DFT results

Q: What does HSE06 ΔSCF on r²SCAN+rVV10 geometries give for a surface Al atom (bonded to 3 O and Cl, and to O of the adsorbate; 1.8 Å below the adsorbate-free surface's top heavy atom) beside the adsorbed product of the step O-H* + AlMe2(OiPr) → O-AlMe(OiPr)* + CH4 on α-Al2O3(0001) chlorinated to 5.1 terminal Cl and 5.1 bridging OH per nm² (adsorbed at a surface density of 0.73 × 10¹⁴ per cm²) (remark: its lab check passed, but had no case like this; its calibration, in a metal, may not carry over; the product may have lower forms)?
A: The Al 2p3/2 core ionization energy (relative to the vacuum level of the surface with no adsorbate, calibrated using one experimental peak) is 81.69 eV.

Q: What does r²SCAN ΔSCF on r²SCAN+rVV10 geometries give for a surface Al atom (bonded to 3 N; 2.0 Å below the adsorbate-free surface's top heavy atom) beside reacted ZnEt2 (split into C2H5Zn (on F) and C2H5 (on Al)) on AlN(0001), with three F for every four top Al atoms (coverage 1.00 per nm²) (remark: its lab check passed, but had no case like this; the slab has an unscreened polarization field; the slab's own field lowers the top's lines by roughly 0.55 eV against the substrate's; its calibration, in a metal, may not carry over; other products may be lower; less sure, as electrons probably drifted into a level that the hole pulls down)?
A: The Al 2p3/2 core ionization energy (relative to the vacuum level of the surface with no adsorbate, calibrated using one experimental peak) is 80.73 eV.